{"compound": "Zr2InC MAX phase", "space_group": "P63/mmc", "method": "BLYP", "lattice parameter a [Å]": 3.417, "unit cell dimension c [Å]": 15.225, "experiment": "a = 3.34, c = 14.91 Å (MAX phase)"}
{"compound": "tetragonal sodium thioantimonate", "space_group": "P-421c, no. 114", "method": "PBE", "remark": "without LO-TO splitting", "highest Γ-point phonon frequency [cm^-1]": 373}